| crystal | symmetry | method | remark | result |
|---|---|---|---|---|
| ordered Ba1.5Sr0.5Sn | Ibam | r2SCAN + SOC | The undoped crystal's own electrons and holes change the coefficient by 10 μV/K or more up to 10¹⁸ per cm³ at 300 K, up to 10¹⁹ at 600 K and up to 10²⁰ at 900 K, and the second set's often at heavier doping and lower temperature too. Those values hang on the gap, and on giving electrons and holes the same relaxation time. r2SCAN usually makes a gap too narrow. HSE06 gives these bands a gap of 0.28 eV | undoped conductivity over relaxation time (300 K) 0.051 ×10¹⁸ per Ω m s; undoped conductivity over relaxation time (600 K) 0.61 ×10¹⁸ per Ω m s; undoped conductivity over relaxation time (900 K) 2.1 ×10¹⁸ per Ω m s |
| BiAsTe3 | P2_1/m | r2SCAN + SOC | The undoped crystal's own electrons and holes change the coefficient by 10 μV/K or more up to 10¹⁸ per cm³ at 300 K, up to 10²⁰ at 600 K and up to 10²⁰ at 900 K, and the second set's often at heavier doping and lower temperature too. Those values, of which some even have their sign reversed, hang on the gap, and on giving electrons and holes the same relaxation time. r2SCAN usually makes a gap too narrow. HSE06 gives these bands a gap of 0.40 eV | undoped conductivity over relaxation time (third, 300 K) 0.012 ×10¹⁸ per Ω m s; undoped conductivity over relaxation time (third, 600 K) 0.50 ×10¹⁸ per Ω m s; undoped conductivity over relaxation time (third, 900 K) 2.0 ×10¹⁸ per Ω m s |